Calculated properties

| formula | symmetry | system | functional | cell volume per atom [Å^3/atom] |
|---|---|---|---|---|
| ReCrSr2O6 | Fm-3m, no. 225 | (111) biaxial strain, ε = +1.5% | CHGNet 0.3.0 (machine-learned potential) | 12.7 |